Q: What does DFT-LDA give for WSSe [P3m1] (P3m1 order with 20% unlike pairs) (remark: doubtful: it includes the strain energy of another functional's geometry)?
A: The energy per atom referenced to the P3m1-ordered phase with 13% unlike pairs is -2.062 meV per atom.